Within PBE, an ultrathin sheet of WSeTe is found to have a hole mass (harmonic mean over directions) of 0.523 m_e and a mean in-plane Young's modulus of the sheet of 100.6 N/m. h-BN in P63/mmc (+2% uniaxial strain along [11-20], other dimensions held) was studied in rev-vdW-DF2 (remark: doubtful), where its hole mass (harmonic mean over directions) equals 0.983 m_e. Within PBEsol, NaNbSe2 in #194 (-1.2% biaxial strain in the (0001) plane) (remark: doubtful) is found to have a hole mass (harmonic mean over directions) of 0.805 m_e. Y2HfTiO7 in #8 (-1% biaxial strain in the (010) plane) was studied in PBEsol, where its hole mass (harmonic mean over directions) equals 1.482 m_e.